{"compound": "MoAl12", "space_group": "Im-3", "system": "(0 0 1) slab, 7.6 Å film", "method": "LDA", "remark": "doubtful: it includes the strain energy of another functional's geometry", "specific surface energy [J/m2]": 1.31}
{"compound": "YCI", "system": "sheet", "method": "GGA-PBEsol", "work function φ [eV]": 4.44}